Formula	Symmetry	Case	Functional	Result	lab value
B2 nickel monoaluminide	Pm-3m, #221	-	rev-vdW-DF2	elastic constant C44 117.6 GPa	C44 113 GPa (β2 (CsCl type), single crystal, 298 K)
Ru	Fm-3m	-	DFT-PBE	elastic constant C44 250.4 GPa; Poisson's ratio (Hill average) 0.252; longitudinal speed of sound in a polycrystal 6.883 km/s; transverse speed of sound in a polycrystal 3.963 km/s; elastic Debye temperature 544.3 K	Ru (A3, P63/mmc): Debye temperature 580 K; Ru (hcp, P63/mmc): Poisson's ratio 0.251, longitudinal speed of sound 6530 m/s (293 K), transverse speed of sound 3740 m/s
ZnBeSeTe	P3m1	-	MACE-MPA-0 (machine-learned potential)	elastic constant C44 22.91 GPa; Poisson's ratio (Hill average) 0.284; longitudinal speed of sound in a polycrystal 4.466 km/s; transverse speed of sound in a polycrystal 2.452 km/s; elastic Debye temperature 284.7 K	-
MnZrO3	R3c, #161	-	SevenNet-0 (machine-learned potential)	elastic constant C44 59.44 GPa; Poisson's ratio (Hill average) 0.325; longitudinal speed of sound in a polycrystal 6.548 km/s; transverse speed of sound in a polycrystal 3.338 km/s; elastic Debye temperature 477.3 K	-
Pt4IrAl3	P3m1, #156	-	MACE-MPA-0 (machine-learned potential)	elastic constant C44 61.60 GPa	-
zinc silicon nitride	R3m, #160	-	PET-OMat-S (machine-learned potential)	elastic constant C44 77.27 GPa	-
ordered Ge0.5Si0.5S2	I-4, #82	-	SevenNet-l3i5 (machine-learned potential)	elastic constant C44 21.12 GPa; Poisson's ratio (Hill average) 0.223; longitudinal speed of sound in a polycrystal 3.841 km/s; transverse speed of sound in a polycrystal 2.294 km/s; elastic Debye temperature 260.9 K	-
Ga3PSb2	I-4m2	-	DFT-PBEsol	elastic constant C44 44.06 GPa	-
ordered Mg0.5Cd0.5SnO3	R3, #146	-	MACE-MPA-0 (machine-learned potential)	elastic constant C44 42.42 GPa; Poisson's ratio (Hill average) 0.315; longitudinal speed of sound in a polycrystal 5.795 km/s; transverse speed of sound in a polycrystal 3.009 km/s; elastic Debye temperature 431.9 K	-
Hg2ZnTe3	I-4m2, #119	-	Stillinger-Weber (force field)	elastic constant C44 17.68 GPa; Poisson's ratio (Hill average) 0.344; longitudinal speed of sound in a polycrystal 3.006 km/s; transverse speed of sound in a polycrystal 1.465 km/s; elastic Debye temperature 154.6 K	-
Al3SbAs2	P3m1, #156	-	PET-OMAD-S (machine-learned potential)	elastic constant C44 29.77 GPa	-
Be12Co	I4/mmm, #139	-	PET-OMat-S (machine-learned potential)	elastic constant C44 89.92 GPa	-
GaNO4	I-4, #82	at the lattice parameters of AlNO4	SevenNet-l3i5+D3(BJ) (machine-learned potential)	elastic constant C44 26.15 GPa	-
ScSi2TaO8	I-4m2, #119	-	MACE-MPA-0+D3(BJ) (machine-learned potential)	elastic constant C44 91.46 GPa; Poisson's ratio (Hill average) 0.301; longitudinal speed of sound in a polycrystal 8.038 km/s; transverse speed of sound in a polycrystal 4.291 km/s; elastic Debye temperature 650.0 K	-
Cd2AsCl	P3m1	-	PET-OMAD-S+D3(BJ) (machine-learned potential)	elastic constant C44 5.93 GPa; Poisson's ratio (Hill average) 0.381; longitudinal speed of sound in a polycrystal 2.862 km/s; transverse speed of sound in a polycrystal 1.255 km/s; elastic Debye temperature 140.1 K	-
Li2ZrSeO6	R3, #146	-	PET-OMat-S+D3(BJ) (machine-learned potential)	elastic constant C44 100.5 GPa; Poisson's ratio (Hill average) 0.238; longitudinal speed of sound in a polycrystal 7.462 km/s; transverse speed of sound in a polycrystal 4.377 km/s; elastic Debye temperature 670.9 K	-